Calculated properties

A W atom (in F5W; bonded to 5 F, and to 2 O of the surface) of the adsorbed product of the step WF6 → WF5* + F* on clean m-HfO<sub>2</sub>(-111) (areal coverage of 0.76 per square nanometer) was studied in PBEsol ΔSCF on r2SCAN+rVV10 geometries (remark: its lab check passed, but had no case like this; its calibration, in a metal, may not carry over; the product may have lower forms; less sure, as electrons probably drifted into a level that the hole pulls down; functionals disagree widely; less sure for a transition metal in a compound), where its W 4f7/2 BE (vs. E<sub>vac</sub> of the adsorbate-free surface, one-point calibration to experiment) equals 41.89 eV.

A surface W atom (bonded to 10 W, and to 2 C of the adsorbate; 0.1 Å above the adsorbate-free surface's top heavy atom) beside intact adsorbed C2H4 on bare W(110) (coverage 0.88 per nm²) was studied in r2SCAN ΔSCF on r2SCAN+rVV10 geometries (remark: its lab check passed, but had no case like this), where its W 4f7/2 core-level binding energy relative to E<sub>F</sub> (calibrated against one experimental peak) equals 31.31 eV, its E<sub>B</sub>(W 4f7/2) − E<sub>B</sub>(substrate W 4f7/2) equals -0.08 eV, its W 4f7/2 core-level shift excluding final-state screening, relative to the same line of the substrate equals 0.03 eV and its final-state contribution to the W 4f7/2 core-level shift relative to the substrate peak equals -0.11 eV.

Within LAK ΔSCF on r2SCAN geometries, a W atom (bonded to 1 N at 1.90 Å and 9 W at 2.66 to 3.40 Å; bonded to the added N; in the electrode's outer plane that the polarization points away from) at N on O's site (1.8 Å into the orthorhombic Hf0.5Zr0.5O2 from the electrode's outer plane that the polarization points away from) in a stack of W(001)/Hf<sub>0.5</sub>Zr<sub>0.5</sub>O<sub>2</sub>/W(001) heterostructure with Hf<sub>0.5</sub>Zr<sub>0.5</sub>O<sub>2</sub> in the orthorhombic phase (remark: atoms' shifts narrowly missed their lab check; one small model of the interface) is found to have a W 4f7/2 BE (vs. E<sub>F</sub>, calibrated to one measured line) of 31.03 eV and a W 4f core-level shift (CLS) referenced to the mean binding energy within the electrode in the absence of the defect of 0.02 eV.

A W atom (in a molecule with no bond to the surface; bonded to 6 C) of intact adsorbed W(CO)6 on amorphous Al2O3 with 7.2 OH per nm² (coverage 0.90 per nm²) was studied in r2SCAN ΔSCF on r2SCAN+rVV10 geometries (remark: its lab check passed, but had no case like this; one small patch, and a learned potential made the glass; the surface is metastable, as it has a lower form; its calibration, in a metal, may not carry over; a bond of the surface opens; less sure for a transition metal in a compound), where its W 4f7/2 BE (vs. E<sub>vac</sub> of the adsorbate-free surface, one-point calibration to experiment) equals 37.18 eV.